DFT results

* free-standing (001) slab of polar orthorhombic (Pca21) Hf0.5Zr0.5O2 with 6 cation layers, polar axis c, Hf and Zr in alternate planes, 1×2 cell, with 2 × (OH⁻ added on the positive face and H⁺ added on the negative face), doped with 1 Ta for Hf and 1 N for O per 53 Å² cell, dopants in the middle layers: LDA on r2SCAN+rVV10 geometries (remark: not checked against measurements; sensitive to the arrangement of H; its sign can depend on which middle layer the dopants took) dopant-induced shift in the vacuum-level step ΔE_vac (P+ surface minus P− surface) -0.05 eV
* free-standing (100) slab of polar orthorhombic (Pca21) Hf0.5Zr0.5O2 with 6 cation layers, polar c axis, Hf/Zr ordered in alternate planes, 1 × 2 lateral cell, clean slab, 1 substitutional Ca at Hf sites with 1 vacant O site per 51 Å² cell, dopants in the middle of the slab: LDA on r2SCAN+rVV10 geometries (remark: not checked against measurements; the doped film is only metastable; includes a rearrangement of a face; its sign can depend on which middle layer the dopants took) doping-induced change in the work function difference between faces (initially higher vacuum-level face minus initially lower) -0.19 eV
* free-standing (001) slab of polar orthorhombic (Pca21) ZrO2 with 6 cation layers, P along [001], 1×2 supercell, 2 each of OH⁻ on the (+) polar surface and H⁺ on the (−) polar surface, Zr-site doping with 2 Sc plus 1 O vacancy per 53 Å² supercell, Sc in cation layer 1 counted from the (−) surface: r2SCAN on r2SCAN+rVV10 geometries (remark: not checked against measurements; sensitive to the arrangement of H) dopant-induced shift in the vacuum-level step ΔE_vac (P+ surface minus P− surface) 0.05 eV
* unsupported 6-cation-layer ZrO2 (-111) slab cleaved from the monoclinic P21/c phase, 2 H2O per face per 44 Å² cell, with 2 Al substituting Zr and 1 O vacancy in the same cell, dopants in the first cation layer: r2SCAN+rVV10 (remark: not checked against measurements; includes a lasting rearrangement of the host; sensitive to the arrangement of H) change in vacuum-level offset upon doping (face nearer the dopants minus far face) -0.73 eV
* a free-standing (001) film of 6 cation layers cut from polar orthorhombic (Pca21) ZrO2, polar axis c, 1×2 cell, with 2 × (OH⁻ added on the positive face and H⁺ added on the negative face), doped with 1 Ce for Zr per 53 Å² cell, dopants in the outermost cation layer at the polarization's negative face: PBEsol on r2SCAN+rVV10 geometries (remark: not checked against measurements; sensitive to the arrangement of H) dopant-induced shift in the vacuum-level step ΔE_vac (P+ surface minus P− surface) -0.56 eV
* free-standing (001) slab of polar orthorhombic (Pca21) ZrO2 with 6 cation layers, polar c axis, 1×2 supercell, 2 OH⁻ adsorbed on the positive surface and as many H⁺ on the negative, 1 Mg substituting for Zr and 1 O vacancy, all per 53 Å² cell, dopants in the central layers: LDA on r2SCAN+rVV10 geometries (remark: not checked against measurements; the doped film is only metastable; includes a rearrangement of a face; sensitive to the arrangement of H; its sign can depend on which middle layer the dopants took) dopant-induced shift in the vacuum-level step ΔE_vac (P+ surface minus P− surface) -1.31 eV
* free-standing (001) slab of polar orthorhombic (Pca21) ZrO2 with 6 cation layers, polar axis along c, 1×2 supercell (53 Å²) with 2 OH⁻ adsorbed on the positive surface and 2 H⁺ on the negative, 1 Hf substituting for Zr in the negative surface's outermost cation layer: LDA on r2SCAN+rVV10 geometries (remark: not checked against measurements; sensitive to the arrangement of H) dopant-induced shift in the vacuum-level step ΔE_vac (P+ surface minus P− surface) -0.01 eV
* isolated AlN(0001) slab of 7 cation planes built from the P6_3mc wurtzite phase, 2×2 lateral cell, 3 adsorbed OH⁻ on the positive polar face and 3 H⁺ on the negative one, 1 Sc on Al sites per 33 Å² in the central layers of the film: r2SCAN+rVV10 (remark: not checked against measurements; sensitive to the arrangement of H; its sign can depend on which middle layer the dopants took) dopant-induced shift in the vacuum-level step ΔE_vac (P+ surface minus P− surface) -0.07 eV
* free-standing (001) slab of polar orthorhombic (Pca21) ZrO2 with 6 cation layers, P along [001], 1×2 supercell, 2 each of OH⁻ on the (+) polar surface and H⁺ on the (−) polar surface, Zr-site doping with 2 Dy plus 1 O vacancy per 53 Å² supercell, Dy in cation layer 1 counted from the (−) surface: LDA on r2SCAN+rVV10 geometries (remark: not checked against measurements; sensitive to the arrangement of H) dopant-induced shift in the vacuum-level step ΔE_vac (P+ surface minus P− surface) -0.22 eV
* free-standing (111) slab of polar orthorhombic (Pca21) Hf0.5Zr0.5O2 with 6 cation layers, polar axis c, Hf and Zr in alternate planes, with 1 × (OH⁻ added on the positive face and H⁺ added on the negative face), doped with 1 Ti for Hf per 45 Å² cell, dopants in the outermost cation layer at the polarization's negative face: r2SCAN+rVV10 (remark: not checked against measurements; sensitive to the arrangement of H) dopant-induced shift in the vacuum-level step ΔE_vac (P+ surface minus P− surface) -0.12 eV
* unsupported 6-cation-layer Hf0.5Zr0.5O2 (001) slab cleaved from the monoclinic P21/c phase, Hf–Zr plane-alternated film, 2×1 periodicity, bare, 2 Sm_Hf and 1 V_O per cell of area 53 Å², dopants in the middle layers: PBEsol on r2SCAN+rVV10 geometries (remark: not checked against measurements; includes a rearrangement of a face; its sign can depend on which middle layer the dopants took) doping-induced change in the work function difference between faces (initially higher vacuum-level face minus initially lower) -0.53 eV
* freestanding (101)-oriented tetragonal HfO2 (P42/nmc) thin film with a thickness of 6 cation layers, a × b × c = 3.6 × 3.6 × 5.2 Å for indexing, 2 H2O on each face, 2 Gd_Hf and 1 V_O in a 45 Å² surface cell, dopants in the central cation layers: r2SCAN+rVV10 (remark: not checked against measurements; the doped film is only metastable; sensitive to the arrangement of H; its sign can depend on which middle layer the dopants took) doping-induced change in the work function difference between faces (initially higher vacuum-level face minus initially lower) 0.83 eV
* freestanding (101)-oriented tetragonal HfO2 (P42/nmc) thin film with a thickness of 6 cation layers, indexed on a 3.6 × 3.6 × 5.2 Å cell, with 2 H2O taken up on each face, doped with 1 La for Hf and 1 interstitial H per 45 Å² cell, dopants in the middle layers: r2SCAN on r2SCAN+rVV10 geometries (remark: not checked against measurements; sensitive to the arrangement of H; its sign can depend on which middle layer the dopants took) doping-induced change in the work function difference between faces (initially higher vacuum-level face minus initially lower) 0.78 eV
* free-standing (001) slab of polar orthorhombic (Pca21) Hf0.5Zr0.5O2 with 6 cation layers, polarization along c, alternating Hf and Zr planes, 1×2 surface cell, 2 × (OH⁻ on +P, H⁺ on −P), 1 Be on Hf sites and 1 O vacancy per 53 Å² cell, dopants mid-film: r2SCAN+rVV10 (remark: not checked against measurements; the doped film is only metastable; includes a rearrangement of a face; sensitive to the arrangement of H; its sign can depend on which middle layer the dopants took) dopant-induced shift in the vacuum-level step ΔE_vac (P+ surface minus P− surface) 0.76 eV
* free-standing (001) slab of polar orthorhombic (Pca21) ZrO2 with 6 cation layers, polar c axis, 1×2 supercell, 2 OH⁻ adsorbed on the positive surface and as many H⁺ on the negative, 2 In substituting for Zr and 1 O vacancy, all per 53 Å² cell, dopants in the central layers: r2SCAN on r2SCAN+rVV10 geometries (remark: not checked against measurements; includes a rearrangement of a face; sensitive to the arrangement of H; its sign can depend on which middle layer the dopants took) dopant-induced shift in the vacuum-level step ΔE_vac (P+ surface minus P− surface) -1.35 eV
* a free-standing (001) film of 6 cation layers cut from monoclinic (P21/c) Hf0.5Zr0.5O2, Hf and Zr in alternate planes, 2×1 cell, bare, doped with 2 Gd for Hf and 1 O vacancy per 53 Å² cell, dopants in the middle layers: PBEsol on r2SCAN+rVV10 geometries (remark: not checked against measurements; its sign can depend on which middle layer the dopants took) doping-induced change in the work function difference between faces (initially higher vacuum-level face minus initially lower) -0.54 eV
* free-standing (111) slab of polar orthorhombic (Pca21) Hf0.5Zr0.5O2 with 6 cation layers, polar axis c, Hf and Zr in alternate planes, with 1 × (OH⁻ added on the positive face and H⁺ added on the negative face), doped with 1 Ge for Hf per 45 Å² cell, dopants in the middle layers: LDA on r2SCAN+rVV10 geometries (remark: not checked against measurements; sensitive to the arrangement of H; its sign can depend on which middle layer the dopants took) dopant-induced shift in the vacuum-level step ΔE_vac (P+ surface minus P− surface) 0.26 eV
* unsupported 6-cation-layer HfO2 (-111) slab cleaved from the monoclinic P21/c phase, H2O coverage of 2 per face, 2 Y in place of Hf and 1 missing O per 44 Å² cell, dopants in the second cation plane from the surface: r2SCAN on r2SCAN+rVV10 geometries (remark: not checked against measurements; sensitive to the arrangement of H) change in vacuum-level offset upon doping (face nearer the dopants minus far face) -0.09 eV
* a free-standing (-111) film of 6 cation layers cut from monoclinic (P21/c) Hf0.5Zr0.5O2, Hf and Zr in alternate planes, with 2 H2O taken up on each face, doped with 2 La for Hf and 1 O vacancy per 44 Å² cell, dopants in the second cation layer at the face with the higher vacuum level before doping: LDA on r2SCAN+rVV10 geometries (remark: not checked against measurements; sensitive to the arrangement of H) doping-induced change in the work function difference between faces (initially higher vacuum-level face minus initially lower) -0.08 eV
* a free-standing (001) film of 6 cation layers cut from polar orthorhombic (Pca21) HfO2, polar axis c, 1×2 cell, with 2 × (OH⁻ added on the positive face and H⁺ added on the negative face), doped with 1 Nb for Hf and 1 N for O per 52 Å² cell, dopants in the outermost cation layer at the polarization's negative face: PBEsol on r2SCAN+rVV10 geometries (remark: not checked against measurements; sensitive to the arrangement of H) dopant-induced shift in the vacuum-level step ΔE_vac (P+ surface minus P− surface) -1.08 eV
* a free-standing (-111) film of 6 cation layers cut from monoclinic (P21/c) ZrO2, with 2 H2O taken up on each face, doped with 2 Gd for Zr and 1 O vacancy per 44 Å² cell, dopants in the outermost cation layer: r2SCAN on r2SCAN+rVV10 geometries (remark: not checked against measurements; sensitive to the arrangement of H) change in vacuum-level offset upon doping (face nearer the dopants minus far face) -1.48 eV